Simulation summary

1. NbWMo2 (space group Imm2): DFT (r2SCAN) electronic DOS in a window of about ±0.2 eV centered on the Fermi energy 0.436 states/eV per atom, average Fermi velocity 7.617 10⁵ m/s, direction-averaged ω_p 7.366 eV, bulk resistivity × MFP, directional mean 8.349 10⁻¹⁶ Ω m²
2. ordered Ta0.25Nb0.75Mo (space group Pmmm), [010] axis strained uniaxially by +0.8%: hybrid DFT (HSE06) electronic DOS in a window of about ±0.2 eV centered on the Fermi energy 0.550 states/eV per atom, elastic strain energy 0.276 meV atom⁻¹, applied uniaxial stress (σ > 0 for tension) 0.972 GPa